First-principles data

At the DFT-r2SCAN level, interstitial H near the interface of SiO2 on 4H-SiC(11-20) (6.8 Å into the 4H-SiC from interface 1, bonded to 1 C + 1 Si at charge +1, bonded to 4 Si at charge -1) (remark: one site in one model; its depth differs with its charge; the same calculation in HSE06 missed its lab check) shows a transition level above valence band of 4H-SiC (+1/-1) of 1.40 eV.